r2SCAN predicts that the cubic Cl$_{6}$KV (110) surface (No. 216) (17.0 Å film) has an electron affinity χ of 6.57 eV.

HSE06 predicts that the tetragonal AgCl$_{5}$K$_{4}$ (100) surface (No. 79) (14.3 Å film) has an electron affinity χ of 1.67 eV.

HISS predicts that the rhombohedral AlInO$_{3}$ (11$\bar{2}$0) surface (No. 161) (10.3 Å film) has an electron affinity χ of 3.79 eV.

r2SCAN predicts that the monoclinic F$_{4}$HgNa$_{2}$ (010) surface (No. 12) (8.5 Å film) has an electron affinity χ of 3.85 eV.

r2SCAN gives the rhombohedral FeLa$_{2}$O$_{6}$Sn (11$\bar{2}$0) surface (No. 148) (5.8 Å film) (remark: not the ground state) an electron affinity χ of 3.87 eV.

HSE12s+SOC gives the (11-20) surface of GaBNP (P3m1) (9.5 Å film) an electron affinity χ of 3.43 eV.

sX-LDA predicts that the trigonal Cd$_{2}$PbSTe$_{2}$ (11$\bar{2}$0) surface (No. 156) (9.3 Å film) has an electron affinity χ of 3.44 eV.

LDA gives the rhombohedral AlGa$_{3}$P$_{2}$Sb$_{2}$ (11$\bar{2}$0) surface (No. 160) (10.2 Å film) an electron affinity χ of 4.43 eV.